DFT results

crystal & space group & case & theory & local moment on the C atom (charge -1, in its PAW sphere) [μB] \\
\hline
ordered ZnSe0.25S0.75 & P-43m & zinc-site carbon (C_Zn), ordered phase of the alloy & r²SCAN & 0.14 \\